First-principles data

Task: estimate the r²SCAN on r²SCAN+rVV10 geometries result for reacted COS (turned into CHO2S (with OH from the slab, on Hf)) on hydroxylated (-111) face of monoclinic-phase HfO2 bearing 2.3 terminal and 2.3 bridging OH groups per square nanometer (surface concentration Γ = 0.76 nm⁻²) (remark: other products may be lower).
Answer: change in the vacuum energy level from the adsorbate-free to the adsorbate-covered surface -0.22 eV

Q: What does r²SCAN on r²SCAN+rVV10 geometries give for the adsorbed product of the step O-H* + YCp3 → O-Y(C5H5)2* + CpH on (101) face of alpha-cristobalite SiO2 carrying 4.9 hydroxyls per square nanometre as single silanols (surface concentration Γ = 0.61 nm⁻²) (remark: the product may have lower forms)?
A: The change in the vacuum energy level from the adsorbate-free to the adsorbate-covered surface is -0.03 eV.